Simulation summary

CsBaBr3 (R-3) | HSEsol | net spin moment: 0.00 μ_B/atom